## amorphous InGaZnO4, O atom (neighbours Ga at 1.84 Å (which has 3 O), Ga at 1.86 Å (4 O), In at 2.18 Å (6 O); 2.9 Å from the defect) at an O vacancy (charge +1; the missing O was bonded to 1 In, 1 Ga and 2 Zn; nearest metals Ga at 1.9 Å, Zn at 2.3 Å, In at 2.4 Å, Zn at 2.4 Å and In at 3.6 Å)
DFT-r2SCAN results
remark: not checked against measurements; a learned potential made the glass; it may ionize in a larger cell; this form is never the stable one in HSE06
contact hyperfine parameter for O-17: -46.0 MHz
¹⁷O hyperfine tensor eigenvalue closest to zero: -35.1 MHz
intermediate-magnitude principal component of the oxygen-17 hyperfine interaction: -35.3 MHz
largest-magnitude principal value of the ¹⁷O hyperfine tensor: -67.6 MHz